Calculations on a polar o-phase (Pca21) ZrO$_2$ (001) film with 6 layers of metal ions and vacuum on both sides (polar axis c, 1×2 cell, with 2 × (OH⁻ added on the positive face and H⁺ added on the negative face), doped with 1 Ge for Zr per 53 Å² cell, dopants in the outermost cation layer at the polarization's positive face) with LDA on r2SCAN+rVV10 geometries (remark: not checked against measurements) yield a solution energy E$_{sol}$ of Ge from rutile-type GeO$_2$, with release of monoclinic ZrO$_2$ of -0.322 eV per Ge. With PBEsol on r2SCAN+rVV10 geometries, we obtain for a polar o-phase (Pca21) Hf$_{0.5}$Zr$_{0.5}$O$_2$ (001) film with 6 layers of metal ions and vacuum on both sides (polar axis c, Hf and Zr in alternate planes, 1×2 cell, with 2 × (OH⁻ added on the positive face and H⁺ added on the negative face), doped with 1 Ge for Hf per 53 Å² cell, dopants in the middle layers) (remark: not checked against measurements) a solution energy E$_{sol}$ of Ge from rutile-type GeO$_2$, with release of monoclinic HfO$_2$ of 0.649 eV per Ge.